Calculations on Li2H6PtO6 [P-3] (-2.25% biaxial strain in the (0001) plane) with QSGW yield a calculated energy gap of 6.55 eV.
With DFT (PBEsol), we obtain for PtAu2Zn [Cmm2] a calculated energy gap of 0.00 eV.
With PBEsol+DMFT, we obtain for Rh3PtGa2 [P-3m1] (lattice parameters set to Rh3NiGa2 values) a calculated energy gap of 0.00 eV.
With mBJ, we obtain for Na2MgC2O6 [R-3m] a calculated energy gap of 6.42 eV.
With r2SCAN+rVV10, we obtain for TiNbVW [F-43m] (under biaxial strain of -0.75% in the (001) plane) a calculated energy gap of 0.00 eV.
Calculations on Y2PdAl6 [P-3m1] with optB88-vdW yield a calculated energy gap of 0.00 eV.
Calculations on Ca2Mg2AsS2Cl [Imm2] (lattice parameters set to Ca2Mg2AsSe2Cl values) with hybrid DFT (HSE06) yield a calculated energy gap of 2.30 eV.
Calculations on Ba2SrCaC4O12 [Pm] with hybrid DFT (HSE06) yield a calculated energy gap of 6.58 eV.
With WC, we obtain for half-Heusler ZnNiSb a calculated energy gap of 0.00 eV.
With hybrid DFT (HSE06), we obtain for InAl3Sb2As2 [P3m1] a calculated energy gap of 0.42 eV.
Calculations on ZnRhF6 [R-3] (under biaxial strain of +0.8% in the (0001) plane) with HISS yield a calculated energy gap of 3.48 eV.
With vdW-DF-cx, we obtain for TaCuAl [P-62m] a calculated energy gap of 0.00 eV.